With DFT (PBEsol), we obtain for an Au_Pt center in Pt2Cu2Al (R-3m, rhombohedral) (on 1 of 14 sublattice sites) a ΔE_sub of 0.30 eV.
Calculations on a Sb_Ta center (site 3 of 3) in Ta5NbN3 (R3, rhombohedral) (on 1 of 20 sublattice sites) with hybrid DFT (HSE06) yield a ΔE_sub of 3.59 eV.
Calculations on a N_O center (site 2 of 5) in LuScHfO5 (Cmc21, orthorhombic) (on 1 of 20 sublattice sites) with DFT (PBEsol) yield a ΔE_sub of 5.56 eV.
With hybrid DFT (HSE06), we obtain for a Si_Sb center in BaRh2Sb (R-3m, rhombohedral) (on 1 of 8 sublattice sites) a ΔE_sub of 0.26 eV.
Calculations on a Cu_Cr center in Hf2CrSi2 (P4/mbm, tetragonal) (on 1 of 6 sublattice sites) with r2SCAN+rVV10 (remark: doubtful: it includes the strain energy of another functional's geometry) yield a ΔE_sub of -0.14 eV.
With PET-OMAD-S (machine-learned potential), we obtain for a Ga_In center in YScInAl (P4mm, tetragonal) (on 1 of 8 sublattice sites) a ΔE_sub of -0.16 eV.
With r2SCAN+rVV10, we obtain for Si substituting for Al in Al6Ge5 (R-3c) (1 in 24) (remark: doubtful) a ΔE_sub of 1.23 eV.
With DFT (r2SCAN), we obtain for a Mo_Al center in rock-salt AlN (on 1 of 27 sublattice sites) a ΔE_sub of 4.30 eV.
With DFT-LDA, we obtain for a Fe_P center in Mg2PN3 (Cmc21, orthorhombic) (on 1 of 6 sublattice sites) (remark: doubtful: it includes the strain energy of another functional's geometry) a ΔE_sub of 4.04 eV.
With mBEEF, we obtain for a Cd_Ga center (site 1 of 7) in Ga7P3Sb4 (Cm, monoclinic) (on 1 of 21 sublattice sites) (remark: doubtful: it includes the strain energy of another functional's geometry) a ΔE_sub of 0.73 eV.
Calculations on Zn substituting for Ga (site 1 of 3) in Ga3AlN3P (Pm) (1 in 12) with DFT-LDA (remark: doubtful: it includes the strain energy of another functional's geometry) yield a ΔE_sub of 0.54 eV.
With DFT (PBEsol), we obtain for a Ca_K center (3-fold site) in K7NbAs4 (Pmn21, orthorhombic) (on 1 of 14 sublattice sites) a ΔE_sub of -0.21 eV.
With PET-OMAD-S (machine-learned potential), we obtain for a Sn_Sb center (site 7 of 8) in In3AlSb4 (Cm, monoclinic) (on 1 of 16 sublattice sites) a ΔE_sub of 0.73 eV.
Calculations on Bi substituting for Sb in La6RhSb2 (P31m) (1 in 6) with OFR2 (remark: doubtful: it includes the strain energy of another functional's geometry) yield a ΔE_sub of 0.51 eV.
With DFT (r2SCAN), we obtain for a Ge_Si center in Au4Si (C2221, orthorhombic) (on 1 of 6 sublattice sites) a ΔE_sub of 0.44 eV.
With hybrid DFT (HSE06), we obtain for a Si_As center (5-fold site) in HfZrTiPdNi3As4 (P1, triclinic) (on 1 of 12 sublattice sites) (remark: doubtful: it includes the strain energy of another functional's geometry) a ΔE_sub of 0.77 eV.